Computed values

TASK predicts that MgIn2SeS2Te (P1) (in the MgGa2SeS2Te lattice) has a calculated smallest direct gap of 2.727 eV.
HSE06 gives CsRbLiRhBr6 (P3m1) (under biaxial strain of +1.5% in the (11-20) plane) a calculated smallest direct gap of 2.908 eV.
revPBE0 gives NaYSSe (R3m) a calculated smallest direct gap of 4.581 eV.
B3LYP predicts that Hg4CdSeTe4 (R3m) has a calculated smallest direct gap of 0.233 eV.
r2SCAN predicts that Ga2BP3 (Imm2) has a calculated smallest direct gap of 1.442 eV.
evGW0@r²SCAN gives Ba2Ca2SiGeSe8 (Pm) a calculated smallest direct gap of 3.493 eV.
RS-DDH gives HfZr2TiO8 (P-42m) (under biaxial strain of -0.5% in the (100) plane) a calculated smallest direct gap of 5.436 eV.
HSE06 predicts that Ba6SeSTe4 (C2/m) has a calculated smallest direct gap of 2.540 eV.
PBE0 gives Ca2SiGeO6 (Pmc21) a calculated smallest direct gap of 6.640 eV.
HSE06 predicts that Cu2CaSiS3Se (Cm) has a calculated smallest direct gap of 2.978 eV.
HSE06+D3(BJ) predicts that P2S3 (Pmn21) has a calculated smallest direct gap of 3.287 eV.
HSE06 predicts that HfS (I41md) (remark: doubtful) has a calculated smallest direct gap of 0.465 eV.
r2SCAN predicts that InAlO3 (R3m) (at 6 GPa) has a calculated smallest direct gap of 3.352 eV.
PBEsol gives Cs3K2AgSb2 (R-3m) (-4.5% biaxial strain in the (0001) plane, other dimensions held) a calculated smallest direct gap of 1.493 eV.
B1WC predicts that BaAl2Te4 (I422) has a calculated smallest direct gap of 2.592 eV.
PBEsol predicts that YAl3N4 (Pmm2) has a calculated smallest direct gap of 2.448 eV.